First-principles data

Formula; Symmetry; System; Method; Remark; Result
C₈H₆O₄S₂W; No. 2; -; optB86b-vdW; -; directional harmonic mean hole mass ⟨1/mh*⟩⁻¹ 3.821 mₑ
MgPb₂Se₃; No. 71; ε_biax = +3% in the (001) plane; r²SCAN; -; "directional harmonic mean hole mass ⟨1/mh*⟩⁻¹ 0.230 mₑ; strain energy 14.24 meV/atom; mean in-plane stress (negative in compression) 2.777 GPa"
As₂GaInORb₂; No. 8; external pressure of 4 GPa; WC; -; directional harmonic mean hole mass ⟨1/mh*⟩⁻¹ 0.362 mₑ
Sr4TaNbN2O6; Amm2; -; r²SCAN; doubtful; directional harmonic mean hole mass ⟨1/mh*⟩⁻¹ 0.550 mₑ
MgSc₂Se₂Te₂; No. 5; using the MgAl₂Se₂Te₂ cell parameters; r²SCAN; -; directional harmonic mean hole mass ⟨1/mh*⟩⁻¹ 1.588 mₑ
Cl₆HfIn₂; No. 164; -; DFT-LDA; -; directional harmonic mean hole mass ⟨1/mh*⟩⁻¹ 0.812 mₑ
monoclinic copper germanium sulfide; -; (100) biaxial strain, ε∥ = -3%, ε⊥ = 0; GGA-PBEsol; -; "directional harmonic mean hole mass ⟨1/mh*⟩⁻¹ 0.252 mₑ; mean in-plane stress (negative in compression) -6.971 GPa"
Rb₃Te₄V; No. 217; -; vdW-DF3-opt2; -; directional harmonic mean hole mass ⟨1/mh*⟩⁻¹ 0.691 mₑ
B₂C₈HgN₈; No. 164; external pressure of 0.5 GPa; DFT-LDA; doubtful; directional harmonic mean hole mass ⟨1/mh*⟩⁻¹ 5.146 mₑ
C₉H₇N₅; No. 2; -; DFT-LDA; doubtful; directional harmonic mean hole mass ⟨1/mh*⟩⁻¹ 2.938 mₑ
MgCd3Te4; I-42m; +1.5% biaxial strain in the (110) plane, other dimensions held; GGA-PBEsol; -; "directional harmonic mean hole mass ⟨1/mh*⟩⁻¹ 0.213 mₑ; strain energy 3.752 meV/atom; mean in-plane stress (negative in compression) 1.278 GPa"
Rb2LiRhF6; Fm-3m; -; TASK; doubtful; directional harmonic mean hole mass ⟨1/mh*⟩⁻¹ 7.703 mₑ